Simulation summary

TlGaCr₂O₈ (space group P-3m1)
functional: r2SCAN meta-GGA
gallium 4p occupation number per atom: 0.7
band center ε_4p − E_VBM of occupied Ga states: -4.60 eV
chromium 3d occupation number per atom: 3.9
band center ε_3d − E_VBM of occupied Cr states: -3.75 eV
oxygen 2p occupation number per atom: 4.7
band center ε_2p − E_VBM of occupied O states: -2.25 eV

Sr₅In₂Al₃Sn (space group P-6m2)
functional: r2SCAN meta-GGA
indium 5s occupation number per atom: 1.4
centroid of the occupied In 5s PDOS (E_F = 0): -5.24 eV
indium 5p occupation number per atom: 2.9
centroid of the occupied In 5p PDOS (E_F = 0): -1.80 eV
aluminum 3p occupation number per atom: 2.5
centroid of the occupied Al 3p PDOS (E_F = 0): -2.65 eV

C5H5BF4KNO (space group Pbcm)
functional: r²SCAN+rVV10
potassium 3p occupation number per atom: 6.0
band center ε_3p − E_VBM of occupied K states: -11.02 eV
boron 2p occupation number per atom: 1.0
band center ε_2p − E_VBM of occupied B states: -5.52 eV
carbon 2p occupation number per atom: 2.7
band center ε_2p − E_VBM of occupied C states: -4.44 eV

SrIr4In6 (space group I-42m)
functional: r2SCAN meta-GGA
iridium 5d occupation number per atom: 8.2
centroid of the occupied Ir 5d PDOS (E_F = 0): -2.22 eV
indium 5s occupation number per atom: 1.2
centroid of the occupied In 5s PDOS (E_F = 0): -5.36 eV
indium 5p occupation number per atom: 1.9
centroid of the occupied In 5p PDOS (E_F = 0): -3.00 eV

Ba₂Pd₆AuBi (space group R-3)
functional: r2SCAN meta-GGA
barium 5p occupation number per atom: 6.0
centroid of the occupied Ba 5p PDOS (E_F = 0): -13.96 eV
palladium 4d occupation number per atom: 9.5
centroid of the occupied Pd 4d PDOS (E_F = 0): -2.59 eV
gold 5d occupation number per atom: 9.7
centroid of the occupied Au 5d PDOS (E_F = 0): -4.60 eV

Ag₂Pt₃O₈ (space group C2/m)
functional: r2SCAN meta-GGA
silver 4d occupation number per atom: 9.6
centroid of the occupied Ag 4d PDOS (E_F = 0): -2.32 eV
platinum 5d occupation number per atom: 7.5
centroid of the occupied Pt 5d PDOS (E_F = 0): -4.18 eV
oxygen 2p occupation number per atom: 4.8
centroid of the occupied O 2p PDOS (E_F = 0): -4.16 eV

SrLaPd₂Sb₂ (space group P-3m1)
functional: r²SCAN+rVV10
lanthanum 5d occupation number per atom: 2.0
centroid of the occupied La 5d PDOS (E_F = 0): -2.27 eV
lanthanum 4f occupation number per atom: 0.2
centroid of the occupied La 4f PDOS (E_F = 0): -1.46 eV
palladium 4d occupation number per atom: 9.4
centroid of the occupied Pd 4d PDOS (E_F = 0): -2.75 eV

Ti2Ta6V (space group C2/m)
functional: r2SCAN meta-GGA
titanium 3d occupation number per atom: 2.8
centroid of the occupied Ti 3d PDOS (E_F = 0): -1.26 eV
tantalum 5d occupation number per atom: 4.1
centroid of the occupied Ta 5d PDOS (E_F = 0): -1.71 eV
vanadium 3d occupation number per atom: 3.8
centroid of the occupied V 3d PDOS (E_F = 0): -1.48 eV

Cs₂TlLuF₆ (space group Fm-3m)
functional: r2SCAN meta-GGA
cesium 5p occupation number per atom: 5.9
band center ε_5p − E_VBM of occupied Cs states: -6.89 eV
thallium 6s occupation number per atom: 1.8
band center ε_6s − E_VBM of occupied Tl states: -2.10 eV
thallium 6p occupation number per atom: 0.5
band center ε_6p − E_VBM of occupied Tl states: -3.97 eV

K₃YAs₂O₆ (space group P-3m1)
functional: r2SCAN meta-GGA
potassium 3p occupation number per atom: 6.0
band center ε_3p − E_VBM of occupied K states: -12.53 eV
yttrium 4d occupation number per atom: 1.3
band center ε_4d − E_VBM of occupied Y states: -3.15 eV
arsenic 4s occupation number per atom: 1.1
band center ε_4s − E_VBM of occupied As states: -7.19 eV

SrY₄Se₆ (space group Cmcm)
functional: r²SCAN+rVV10
yttrium 4d occupation number per atom: 2.0
selenium 4p occupation number per atom: 4.8
centroid of the occupied Se 4p PDOS (E_F = 0): -4.27 eV

ScMg₃ (space group Fm-3m)
functional: r2SCAN meta-GGA
scandium 3d occupation number per atom: 2.4
centroid of the occupied Sc 3d PDOS (E_F = 0): -1.16 eV

CoTi4(PO4)6 (space group R-3)
functional: r²SCAN+U
oxygen 2p occupation number per atom: 5.0
band center ε_2p − E_VBM of occupied O states: -3.05 eV

AuIn₈Sn₂ (space group C2/m)
functional: r2SCAN meta-GGA
tin 5s occupation number per atom: 1.5
centroid of the occupied Sn 5s PDOS (E_F = 0): -6.77 eV
tin 5p occupation number per atom: 2.5
centroid of the occupied Sn 5p PDOS (E_F = 0): -3.01 eV

Tl₂CuHgCl₅ (space group Cmc2₁)
functional: r²SCAN+rVV10
thallium 6s occupation number per atom: 1.9
band center ε_6s − E_VBM of occupied Tl states: -4.49 eV
thallium 6p occupation number per atom: 0.8
copper 3d occupation number per atom: 9.8
band center ε_3d − E_VBM of occupied Cu states: -0.73 eV
mercury 5d occupation number per atom: 10

Tl₂MnGaSe₄ (space group I-4)
functional: r²SCAN+rVV10
thallium 6s occupation number per atom: 1.9
band center ε_6s − E_VBM of occupied Tl states: -4.29 eV
thallium 6p occupation number per atom: 1.0
manganese 3d occupation number per atom: 5.3
band center ε_3d − E_VBM of occupied Mn states: -2.97 eV
gallium 4s occupation number per atom: 1.0

Y6Co2Ir (space group C2/m)
functional: r2SCAN meta-GGA
yttrium 4d occupation number per atom: 2.1
centroid of the occupied Y 4d PDOS (E_F = 0): -1.57 eV
cobalt 3d occupation number per atom: 7.9
centroid of the occupied Co 3d PDOS (E_F = 0): -1.77 eV
iridium 5d occupation number per atom: 8.1
centroid of the occupied Ir 5d PDOS (E_F = 0): -2.43 eV

Ca2ZnIn3 (space group Pmm2)
functional: r2SCAN meta-GGA
zinc 3d occupation number per atom: 10
centroid of the occupied Zn 3d PDOS (E_F = 0): -7.61 eV
indium 5s occupation number per atom: 1.3
centroid of the occupied In 5s PDOS (E_F = 0): -5.95 eV
indium 5p occupation number per atom: 2.8
centroid of the occupied In 5p PDOS (E_F = 0): -2.44 eV

RbK₂TlF₆ (space group P2₁/c)
functional: r2SCAN meta-GGA
rubidium 4p occupation number per atom: 6.0
band center ε_4p − E_VBM of occupied Rb states: -6.96 eV
potassium 3p occupation number per atom: 6.0
band center ε_3p − E_VBM of occupied K states: -9.72 eV
thallium 6s occupation number per atom: 0.6
band center ε_6s − E_VBM of occupied Tl states: -4.05 eV

MgGa₂Al₃ (space group C2/m)
functional: r2SCAN meta-GGA
gallium 4s occupation number per atom: 1.3
centroid of the occupied Ga 4s PDOS (E_F = 0): -5.89 eV
gallium 4p occupation number per atom: 2.4
centroid of the occupied Ga 4p PDOS (E_F = 0): -3.77 eV
aluminum 3p occupation number per atom: 2.0
centroid of the occupied Al 3p PDOS (E_F = 0): -4.43 eV

YIrIn₄ (space group Cmcm)
functional: r2SCAN meta-GGA
yttrium 4d occupation number per atom: 2.0
centroid of the occupied Y 4d PDOS (E_F = 0): -2.34 eV
iridium 5d occupation number per atom: 8.2
centroid of the occupied Ir 5d PDOS (E_F = 0): -2.56 eV
indium 5s occupation number per atom: 1.1
centroid of the occupied In 5s PDOS (E_F = 0): -5.83 eV

C₆H₁₁ClNO₂Rh (space group P-1)
functional: r²SCAN+rVV10
carbon 2p occupation number per atom: 2.8
band center ε_2p − E_VBM of occupied C states: -5.13 eV
oxygen 2p occupation number per atom: 4.4
band center ε_2p − E_VBM of occupied O states: -6.58 eV
chlorine 3p occupation number per atom: 5.6
band center ε_3p − E_VBM of occupied Cl states: -1.99 eV

Ti₂Pd₂Cu₂GaAl (space group P-4m2)
functional: r2SCAN meta-GGA
titanium 3d occupation number per atom: 2.9
centroid of the occupied Ti 3d PDOS (E_F = 0): -2.09 eV
palladium 4d occupation number per atom: 9.2
centroid of the occupied Pd 4d PDOS (E_F = 0): -4.05 eV
copper 3d occupation number per atom: 9.7
centroid of the occupied Cu 3d PDOS (E_F = 0): -3.40 eV

Hf₂Pt₉Sn (space group P4/mmm)
functional: r2SCAN meta-GGA
hafnium 5d occupation number per atom: 2.9
centroid of the occupied Hf 5d PDOS (E_F = 0): -4.12 eV
platinum 5d occupation number per atom: 9.0
centroid of the occupied Pt 5d PDOS (E_F = 0): -3.73 eV
tin 5s occupation number per atom: 1.4
centroid of the occupied Sn 5s PDOS (E_F = 0): -8.36 eV